{"formula": "beta′-molybdenum(VI) oxide", "observed": "MoO3 (orthorhombic layer structure, Pbnm, Pnma): band gap = 3.05 eV (298 K)", "xc": "DD-r²SCANH", "calculated largest energy gap near the Fermi level [eV]": 2.916, "calculated HOMO-LUMO energy gap ΔEHL [eV]": 2.916}